RhPd5 (space group P4/mmm), -3% biaxial strain in the (100) plane | HSE06 | frequency of the lowest Γ-point optical mode (negative values denote imaginary frequencies): 67.63 cm^-1
BaC₂ (space group C2/m) | r²SCAN | frequency of the lowest Γ-point optical mode (negative values denote imaginary frequencies): 41.83 cm^-1 | ε_∞ (isotropic average): 3.372 | polarization-averaged long-wavelength refractive index: 1.836
YCuSTe (space group R-3m) | vdW-DF2 | frequency of the lowest Γ-point optical mode (negative values denote imaginary frequencies): 12.89 cm^-1
Li2H4O2BrI (space group Pmm2) | PBEsol | frequency of the lowest Γ-point optical mode (negative values denote imaginary frequencies): 44.92 cm^-1 | ε_∞ (isotropic average): 3.288 | polarization-averaged long-wavelength refractive index: 1.813
CuSc₃N₂S₂ (space group P-4m2), fixed CuIn₃N₂S₂ cell | MACE-MPA-0 (machine-learned potential) | frequency of the lowest Γ-point optical mode (negative values denote imaginary frequencies): 49.91 cm^-1
CdMn₂NAs (space group Cmcm) | PBEsol | frequency of the lowest Γ-point optical mode (negative values denote imaginary frequencies): 39.83 cm^-1
C15 TaV2 (space group Fd-3m), -2% uniaxial strain along [110] | HISS | frequency of the lowest Γ-point optical mode (negative values denote imaginary frequencies): 62.97 cm^-1
ZnTaN2 (space group I41/amd) | PET-MAD-S 1.6 (machine-learned potential) | frequency of the lowest Γ-point optical mode (negative values denote imaginary frequencies): 84.07 cm^-1
Cd₃Hg₃Se₅Te (space group P3m1), -1.5% (10-10) biaxial strain | PET-OMat-S (machine-learned potential) | frequency of the lowest Γ-point optical mode (negative values denote imaginary frequencies): 14.68 cm^-1
CaZrSn₂O₇ (space group C2), fixed CaZrTi₂O₇ cell | r²SCAN | frequency of the lowest Γ-point optical mode (negative values denote imaginary frequencies): -53.87 cm^-1 | ε_∞ (isotropic average): 3.604 | polarization-averaged long-wavelength refractive index: 1.898
FeB-type HfSi, +1.5% (100) biaxial strain, out-of-plane dimension fixed | MACE-MPA-0 (machine-learned potential) | frequency of the lowest Γ-point optical mode (negative values denote imaginary frequencies): 79.54 cm^-1
SrAl₂Si₂O₈ (space group P-3) | r²SCAN | frequency of the lowest Γ-point optical mode (negative values denote imaginary frequencies): 109.6 cm^-1 | average lattice thermal conductivity at 300 K: 7.064 W/(m K) | lattice thermal conductivity perpendicular to the c axis at 300 K: 8.049 W/(m K) | lattice thermal conductivity in the c direction at 300 K: 5.092 W/(m K) | lattice thermal conductivity (κ_xx + κ_yy + κ_zz)/3 at 300 K with one isotope per element: 7.086 W/(m K)
InGa4As2Sb3 (space group Imm2) | PBEsol | frequency of the lowest Γ-point optical mode (negative values denote imaginary frequencies): 39.65 cm^-1
ordered Hg₀.₅Zn₀.₅S₀.₅Te₀.₅ (space group I2₁2₁2₁), +1.5% uniaxial deformation along [001] | r²SCAN | frequency of the lowest Γ-point optical mode (negative values denote imaginary frequencies): 30.05 cm^-1 | average lattice thermal conductivity at 300 K: 1.282 W/(m K) | lattice thermal conductivity (κ_xx + κ_yy + κ_zz)/3 at 300 K with one isotope per element: 1.293 W/(m K)
CsYHgBr6 (space group P312), at 3 GPa | r2SCAN+D3(BJ) | frequency of the lowest Γ-point optical mode (negative values denote imaginary frequencies): -34.40 cm^-1 | ε_∞ (isotropic average): 3.583 | polarization-averaged long-wavelength refractive index: 1.893 | optical birefringence (extraordinary minus ordinary): -0.077
Ti₂W₇ (space group P-3m1) | PBEsol | frequency of the lowest Γ-point optical mode (negative values denote imaginary frequencies): 104.7 cm^-1 | basal-plane ρ_e-ph at 300 K: 7.303 micro-ohm cm | phonon-limited resistivity along the c axis at 300 K: 9.646 micro-ohm cm | electron-phonon interaction constant lambda: 0.308 | electronic mean free path ℓ at 300 K: 11.17 nm